Simulation summary

Formula; Symmetry; Case; Method; Remark; Result
Hf9Mo4Si; P63/mmc; (0001) surface, ending in half a plane of Mo over 3 Hf; r²SCAN; -; surface energy 2.55 J/m²
(011) Ag2CrTe4 surface; Imma; outermost layer half a plane of Ag, subsurface Ag and 2 Te; r²SCAN+rVV10; -; outer atoms move out from slab middle (Ag) -0.54 Å
Hg2ZnSe3; Cc; (010) surface, ending in HgZnSe over Se and, on the other side, ending in HgSe over HgSe; r²SCAN+rVV10; -; "mean surface energy 0.37 J/m²; mean tensile surface stress averaged over directions 0.3 N/m"
(001) GaTi8N4 surface; I4/m; outermost layer GaTi8N4, subsurface GaTi8N4; r²SCAN; -; surface energy 2.65 J/m²
(-111) C11H11NO5Zn surface; P-1; outermost layer 3 H, subsurface OH3, from the bulk band edges; HSE; -; electron affinity 2.48 eV
ZnSnP0.208As1.792; I-42d; random alloy; HSE; -; computed band gap 0.86 eV
BaAl4O7; Pmn2_1; fluorine-on-oxygen substitution, Wyckoff position 4b at (0.13, 0.73, 0.83), most favourable chemical potential limit for the defect; r²SCAN with HSE06 band edges; -; "formation energy with Fermi level at valence band top (charge +1) -3.63 eV; formation energy with Fermi level at valence band top (charge -1) 7.00 eV"
BaCuScTe2Se; Cmcm; vacant selenium site; r²SCAN+rVV10 with HSE06 band edges; further charges may be stable; "transition level above valence band (+2/0) 0.51 eV; transition level below conduction band (+2/0) 0.51 eV"